DFT results

Compound	Symmetry	System	Theory	Remark	Theoretical band gap [eV]
Tl6WO12	R-3	-	PBE0-1/3	-	2.7
Nb6Cr2Sn	Imm2, no. 44	-1.5% biaxial strain in the (001) plane	PBEsol	-	0.0
CuGaCl4	P-1, no. 2	-	HSEsol	-	3.5
PbCd4S3Se2	I4mm, no. 107	-	HSE06	-	0.0
Sc2Co3Ga	R-3m, no. 166	-	PBEsol	-	0.0
Nb3HfSi2Sn2	P-6m2, no. 187	-	HSE06	-	0.0
COTe	R3m	-1% uniaxial strain along [11-20]	HSE06+D3	-	4.0
TiNbV2N4	P4/mmm, no. 123	+1% biaxial strain in the (110) plane	r²SCAN	-	0.0
MgGa6Al	P4/mmm, no. 123	at 2.5 GPa	HSE06	-	0.0
Pt2Ni	Cmcm, no. 63	on the lattice of Ir2Ni	r²SCAN	-	0.0
NbW7	P4/mmm, no. 123	+2.4% uniaxial strain along [110]	HSE06	-	0.0
Te2SeSO8	Cm, no. 8	-2.4% uniaxial strain along [100], other dimensions held	DD-r2SCANH	-	5.0
InCrBF6	P1, no. 1	spins up-up-down	revPBE0	-	4.6
Lu2NbVO8	C2, no. 5	-	LMBJ	-	3.6
Sn4Se5	I4/m, no. 87	-	r²SCAN	-	0.0
LaHAt2	R3m, no. 160	on the lattice of LaFAt2	HSE06+D3	-	3.6
LaLi3Al2	P6/mmm, no. 191	-0.5% uniaxial strain along [11-20]	SOGGA	-	0.0
Al3SbAs2	P-3m1	P-3m1 order with 17% unlike pairs	HSE06	-	0.0
C7H7NO3S	P-1, no. 2	-	N12	-	1.7
TaCo	P4/nmm, no. 129	-	HSEsol	-	0.0
C5H9Cl4Hg2NO2	P1	-	rVV10	doubtful: the cell isn't fully relaxed	2.7
HgN4H8Cl2	C2/m, no. 12	-	HSE06	-	4.4
Zn2InP2	I4/mmm, no. 139	-	HSEsol+SOC	-	0.0
Ag3VO4	P-43m	-	r²SCAN	-	0.5